DFT results

formula, symmetry, system, method, remark, ⁵⁵Mn isotropic hyperfine coupling constant [MHz], A_aniso(⁵⁵Mn) (A∥ = A_iso + 2A_aniso) [MHz]
alpha-Al2O3, R-3c, "Mn on Al's site, charge 0, spin 2, about C1 symmetry, nucleus: Mn with 6 O at 1.88 to 2.08 Å, part of the defect and with the most spin", r2SCAN on HSE06 geometries, "transition-metal guests' couplings missed their lab check; the orbital term is left out, and may be large", -122, -33.5